Simulation summary

## CaHfN2 [P4/nmm]
vdW-DF-cx results
orientationally averaged effective hole mass (harmonic average): 0.564 m0

## C4H5N2O3P [P21/c]
r2SCAN meta-GGA results
remark: doubtful
orientationally averaged effective hole mass (harmonic average): 2.856 m0

## NaSnF2I [P21/m]
TM results
orientationally averaged effective hole mass (harmonic average): 1.448 m0

## Pb3SSe2 [P-3m1]
r2SCAN meta-GGA results
remark: doubtful
orientationally averaged effective hole mass (harmonic average): 0.140 m0

## In4SnSe4 [Pa-3]
rev-vdW-DF2 results
orientationally averaged effective hole mass (harmonic average): 0.279 m0

## In2Ga5P7 [R3m]
r2SCAN meta-GGA results
orientationally averaged effective hole mass (harmonic average): 0.315 m0

## CdS2O7 (cadmium disulfate) [P-1]
TASK results
remark: doubtful
orientationally averaged effective hole mass (harmonic average): 3.473 m0

## SnC2N2Se2 [P-1]
MS1 results
orientationally averaged effective hole mass (harmonic average): 0.638 m0

## C6H13ClN2 [Cmc21]
rev-vdW-DF2 results
remark: doubtful
orientationally averaged effective hole mass (harmonic average): 6.618 m0

## ZnTiF6 [R-3]
MS-B86bl results
remark: doubtful
orientationally averaged effective hole mass (harmonic average): 2.022 m0

## Rb2SrSn2S4 [C2/m], (001)-plane biaxial strain: +2%, cell clamped out of plane
DFT (PBEsol) results
remark: doubtful
orientationally averaged effective hole mass (harmonic average): 0.559 m0

## C20H10N2 [P-1], P = 4.5 GPa
r²SCAN+D4 results
remark: doubtful
orientationally averaged effective hole mass (harmonic average): 2.129 m0

## AuNCO [R-3], constrained to the AgNCO lattice
rev-vdW-DF2 results
remark: doubtful
orientationally averaged effective hole mass (harmonic average): 2.937 m0

## K2VI5Br [I4mm]
r2SCAN meta-GGA results
remark: doubtful
orientationally averaged effective hole mass (harmonic average): 1.003 m0

## AgAlS2 (silver aluminum sulfide) [Pna21], uniaxial strain ∥ [001]: +1.5%
r2SCAN meta-GGA results
remark: doubtful
orientationally averaged effective hole mass (harmonic average): 1.002 m0

## Sr2Pb2Mg2P2BiSb [Cm], constrained to the Sr2Ca2Mg2P2BiSb lattice
BLYP results
orientationally averaged effective hole mass (harmonic average): 0.406 m0